First-principles data

## tetragonal PbTiO₃, +0.5% uniaxial strain along [001]
PBEsol results
avg. transverse strain ε_T: -0.104 %

## La₂CuAl intermetallic (P4/mmm), -0.5% uniaxial strain along [001]
PBE results
avg. transverse strain ε_T: 0.184 %

## In₂GaAl₃N₆ (indium gallium aluminum nitride) (P31m), +2.4% uniaxial strain along [0001]
PBE results
avg. transverse strain ε_T: -0.492 %

## rhombohedral Al4C3 (R-3m), +2% uniaxial strain along [0001]
PBE results
avg. transverse strain ε_T: -0.233 %

## CdZnS₂ (cadmium zinc sulfide) (P3m1), +2% uniaxial strain along [0001]
PBEsol results
avg. transverse strain ε_T: -0.605 %

## HgGeSb2 (R3m), +0.8% uniaxial strain along [0001]
PBEsol results
avg. transverse strain ε_T: -0.259 %

## rutile TiO2 (P42/mnm), -0.8% uniaxial strain along [001]
PBE results
avg. transverse strain ε_T: 0.273 %

## α-AgAlO₂, -3.6% uniaxial strain along [0001]
PBEsol results
avg. transverse strain ε_T: 0.843 %